Calculated properties

With ωB97X-D3(BJ), we obtain for gaseous Zn(allyl)Me (name: (allyl)(methyl)zinc) a net Hirshfeld charge on the Zn atom of 0.49 e, a total Hirshfeld charge of the allyl fragment of -0.26 e and a sum of Hirshfeld atomic charges over the CH3 ligand of -0.23 e. Calculations on gaseous ZnH(CF3)⁺ (doublet, cation of: hydrido(trifluoromethyl)zinc) with ωB97X-D3(BJ) yield a net Hirshfeld charge on the Zn atom of 0.68 e, a net Hirshfeld charge on the H atom of -0.01 e, a CF3 Hirshfeld charge of 0.33 e, a Hirshfeld N_α − N_β for the Zn atom of 0.14, a Hirshfeld N_α − N_β for the H atom of 0.11 and a CF3 Hirshfeld spin population of 0.75.